Crystal  Symmetry  System  Theory  Remark  Result
single Ti atom on freestanding graphene with a H-terminated four-atom hole (one C and its three neighbours), one H on each of 6 rim atoms  -  as adsorbed  r²SCAN+rVV10  this method missed its lab check  distance from the sheet's mid-plane 1.25 Å
pristine RuAl(110)  -  surface Ru atom (bonded to 6 Al and 4 Ru, and to Si of the adsorbate; 0.1 Å above the adsorbate-free surface's top heavy atom) beside intact adsorbed SiH3, surface coverage 1.00 nm⁻²  r²SCAN ΔSCF on r²SCAN+rVV10 geometries  its lab check passed, but had no case like this; partly dissociated, with a bond stretched by over 18%; at best metastable, as a reacted form is lower  ΔE$_B$(Ru 3d5/2) relative to the substrate line 0.15 eV; Ru 3d5/2 XPS shift due to initial-state effects, measured from the substrate's own peak 0.23 eV; ΔBE_final(Ru 3d5/2) vs. substrate peak -0.08 eV
NH$_3$* + Cl* → NH$_2$* + HCl* on Mo(110) predosed to 5.3 Cl per nm²  -  lateral cell area: 1.12 nm²  rev-vdW-DF2  -  breaking N-H bond distance at the TS 1.79 Å; TS H···Cl distance (bond formation) 1.38 Å; ν$_{imag}$ of the transition state (magnitude, slab frozen) 161 cm⁻¹; net charge on the adsorbate at the saddle point (Bader partitioning) -0.54 e; ZPE difference between transition state and initial state -0.17 eV
hydroxylated ZrO$_2$(-111) in the monoclinic phase, with 4.5 bridging OH/nm²  -  tetrakis(dimethylamido)molybdenum adsorbed, slab cell with a surface area of 1.33 nm²  r²SCAN+rVV10  not checked against measurements; includes a rearrangement of the surface  molecular ΔE$_{ads}$ (negative for binding) -1.78 eV
RuCp2 adsorbed on β-Si3N4(0001) with 6.0 F and 6.0 NH per nm²  -  coverage 0.67 per nm², intact  RPA+rSE@PBEsol//r²SCAN+rVV10  not checked against measurements  binding energy to the surface (negative if bound) -0.48 eV
corundum (Al$_2$O$_3$)  -  substitutional Cr impurity at the Al site, total magnetization (μB): 2 for q = +1, 3 for q = 0  HISS  such values missed their lab check  photoluminescence linewidth at 0 K for recombination of a conduction-band electron with the defect in charge state +1 0.82 eV
Te grain-boundary diffusion in fcc Ag along the Σ5 (310)[001] symmetric tilt boundary  -  -  PBEsol  the same calculation in r2SCAN missed its lab check  Te–V pair migration energy along [001] (Ag sites) 0.84 eV; Te–V pair migration energy along [1-30] (Ag sites) 0.97 eV; migration activation energy E$_m$ of interstitial(cy) Te parallel to [001] 0.66 eV; migration activation energy E$_m$ of interstitial(cy) Te parallel to [1-30] 0.84 eV
gaseous TaF5(SMe2)  -  name: (dimethyl sulfide)pentafluorotantalum  B2GP-PLYP-D3(BJ)//ωB97X-D3(BJ)  not checked against measurements  IP_vert 10.59 eV; AIE (cation is a loosely bound fragment complex) 9.26 eV; adiabatic electron affinity 0.59 eV; VDE of the anion 1.31 eV
gas-phase EI fragmentation pathway ZrCl$_3$(NC$_4$H$_8$) + e⁻ → [ZrCl$_3$]⁺ + NC$_4$H$_8$ + 2e⁻  -  ligand: pyrrolidino  B2GP-PLYP-D3(BJ)//ωB97X-D3(BJ)  not checked against measurements  thermochemical threshold E$_{th}$(0 K) 11.83 eV
a-InGaZnO (In:Ga:Zn = 4:2:3)  -  In atom (neighbours O at 2.08, 2.15, 2.16, 2.22 and 2.25 Å; nearest metal In at 3.00 Å; 2.14 Å from the defect) at an O vacancy (charge +1; the missing O was bonded to 3 In; nearest metals In at 2.1 Å, In at 2.1 Å, In at 2.5 Å, Zn at 2.9 Å and In at 3.3 Å)  LAK on r²SCAN geometries  a learned potential made the glass; it may ionize in a larger cell; this form is never the stable one in HSE06  s-orbital spin population in the atom's PAW sphere 0.035 electrons; n$_p$↑ − n$_p$↓ within the atomic PAW sphere 0.035 electrons; atomic d spin population ρ$_d$ within the PAW radius 0.009 electrons
non-crystalline InGaZnO$_4$  -  In atom (bonded to 6 O; 3.52 Å from the defect) at an O vacancy holding two H (charge 0; as two H on metals; the missing O was bonded to 2 In, 1 Ga and 1 Zn; nearest metals In at 2.1 Å, Zn at 2.2 Å, Ga at 2.3 Å, In at 2.6 Å and Zn at 3.0 Å)  LAK on r²SCAN geometries  such values missed their lab check, which had only other elements; a learned potential made the glass  ¹¹⁵In nuclear quadrupole coupling constant (C_Q) -231 MHz
gas-phase reaction CH3N(CH3)CH2CHNCH3 → HN(CH3)2 + CH3NCCH2  -  -  r²SCAN+rVV10//PBE0-D3(BJ)  not checked against measurements  enthalpy of reaction at 298 K 89.7 kJ mol⁻¹
α-quartz SiO$_2$  -  complex formed by a substitutional C impurity at the O site and a substitutional Mg impurity at the Si site, charge 0, spin 1, about C1 symmetry, nucleus: O with 2 Si at 1.61 to 1.62 Å, 2.84 Å from the atom with the most spin  DD-PBE0 on HSE06 geometries  the ground state is unsure  isotropic ¹⁷O hyperfine constant A$_{iso}$ -7.00 MHz; ¹⁷O axial hyperfine parameter b with A∥ = a + 2b -2.87 MHz; C$_Q$(¹⁷O) -5.13 MHz; net spin within the atom's Voronoi cell 0.036 electrons
Al(CH3)3 adsorbed on Al/Ni-terminated NiAl(110) precovered with 1.2 iPr-amd per nm²  -  1.64 nm² cell, iPr-amd: N,N'-diisopropylacetamidinate  r²SCAN+rVV10//rev-vdW-DF2  the same calculation in rev-vdW-DF2 missed its lab check on clean surfaces; the clean surface's cell may differ in width  ΔE$_{ads}$ relative to the clean surface (positive = weaker adsorption) 0.33 eV
an isolated pair of neutral H and Sr atoms  -  lowest electronic state found, head-on collision, by centre-of-mass energy  scalar-relativistic ωB97M-V  not checked against measurements  minimum internuclear distance at a collision energy of 1 eV 1.453 Å; minimum internuclear distance at a collision energy of 3 eV 1.309 Å; minimum internuclear distance at a collision energy of 10 eV 1.047 Å; minimum internuclear distance at a collision energy of 30 eV 0.773 Å; minimum internuclear distance at a collision energy of 100 eV 0.516 Å; minimum internuclear distance at a collision energy of 300 eV 0.3205 Å
freestanding (111)-oriented monoclinic HfO$_2$ (P21/c) thin film with a thickness of 2 cation layers  -  4 × (O → 2 F) per face per cell, cell area 49 Å²  r²SCAN+rVV10  not checked against measurements; it may have no barrier to the lower form; only metastable  mean cation–fluorine bond length for 1-fold coordinated surface fluorine 1.91 Å; Bader charge averaged over surface F atoms with 1 cation–F bond -0.67 e; average metal–fluorine bond distance for surface F bonded to 2 cations 2.08 Å; average Bader charge of surface F_2c -0.73 e; average metal–fluorine bond distance for surface F bonded to 3 cations 2.19 Å; average Bader charge of surface F_3c -0.76 e
amorphous gallium zinc oxide (Ga:Zn = 1:5 in atomic ratio) with interstitial fluorine  -  fluoride site at q = -1, F–Zn bond lengths 2.01, 2.09 and 2.14 Å, E$_F$ at the CBM, referenced to ½F$_2$  HSE06  a learned potential made the glass; not checked against measurements; one site in one model  defect formation energy E^f[X^q] for q = -1 -3.36 eV
wurtzite ZnO doped with 25% Sr on the cation sites  -  fully relaxed, single Zn$_{36}$Sr$_{12}$O$_{48}$ SQS  r²SCAN+rVV10  not checked against measurements  static dielectric constant in the c-plane, strain-clamped 9.71; static dielectric constant parallel to c at constant strain, ε$_∥$^S 10.99
a-InGaZnO (In:Ga:Zn = 3:1:1)  -  O atom (bonded to 2 In and 2 Zn; 2.86 Å from the defect) at an O vacancy holding one H (charge -1; as H on metal; the missing O was bonded to 2 In and 1 Zn; nearest metals In at 1.6 Å, In at 2.1 Å, In at 2.2 Å, Zn at 2.6 Å and Zn at 3.1 Å)  r²SCAN  such values missed their lab check; a learned potential made the glass; it may ionize in a larger cell; metals trap two of the electrons, and in HSE06 such forms are almost never as stable as charge +1  nuclear quadrupole coupling constant C_Q of ¹⁷O -2.41 MHz; EFG tensor asymmetry 0.62
Ta2N  P-31m  Si migration by the vacancy mechanism, on Ta's site, paired with a vacancy of Ta  optB86b-vdW on r²SCAN geometries  not checked against measurements; activation energies built on it missed their lab check  migration barrier in all three dimensions 3.48 eV; highest transition-state energy among the impurity hops, referenced to the ground-state impurity–vacancy complex 3.48 eV
Sc(cyclo[CCHCHCHCH])Cp2 adsorbed on Sc/Si-terminated ScSi(010) (axes c < a < b)  -  -  rev-vdW-DF2  -  d$_{min}$(Sc–Si), adsorbate Sc to surface Si 2.90 Å; nearest-neighbour distance from adsorbate Sc to surface Sc 3.48 Å; d$_{min}$(C–Sc), adsorbate C to surface Sc 2.59 Å; d$_{min}$(H–Sc), adsorbate H to surface Sc 2.15 Å; maximum Sc-C bond length within the adsorbate 2.62 Å; longest C–C bond in the adsorbed species 1.45 Å
SiO$_2$/4H-SiC(11-20)  -  Si atom (bonded to 1 O at 1.65 Å and 3 C at 1.84 to 1.90 Å; 0.8 Å into the 4H-SiC from the interface) in a stack  r²SCAN ΔSCF on HSE06 geometries  atoms' shifts narrowly missed their lab check; one small model of the interface; the frozen core made Si's shifts 12% too large in test molecules  ΔBE(Si 2p) vs. the 4H-SiC interior mean 0.60 eV
dissociation of adsorbed cyclo[CH(O)CHCHCHCHCH] into adsorbed C$_6$H$_6$ and O on the Ru(10-11) surface  -  -  harmonic transition-state theory on optB88-vdW//rev-vdW-DF2  the same calculation in rev-vdW-DF2 missed its lab check on barriers  log10 of the forward rate coefficient in s⁻¹ at 200 °C 8.7; log10 of the forward rate coefficient in s⁻¹ at 300 °C 9.5; log10 of the forward rate coefficient in s⁻¹ at 400 °C 10.1; log10 of the reverse rate coefficient in s⁻¹ per surface site at 300 °C, for unit coverages of the reacting species -0.6
AlOF in the amorphous phase  -  reaction AlCl2* + F* + SiCl4(g) → AlCl3* + SiFCl3(g) at a top Al atom (originally bonded to 4 F and 2 O), 1.39 nm² cell of a rebuilt version of the surface  ωB97M-V//r²SCAN+rVV10  not checked against measurements; a state may be metastable; one site of one small amorphous model  ΔE$_{rxn}$ for the ligand-uptake step 0.23 eV